| Formula | Space group | Theory | Result |
|---|---|---|---|
| Mg2STe | R-3m, #166 | hybrid DFT (HSE06) | calculated lowest direct bandgap 1.905 eV |
| K5AuI4 | I4/mmm, #139 | DFT-LDA | arithmetic mean of the Voigt and Reuss shear moduli 6.87 GPa; Hill-averaged Young's modulus 18.23 GPa; elastic modulus C11 27.06 GPa; elastic modulus C12 21.72 GPa; elastic modulus C13 3.76 GPa |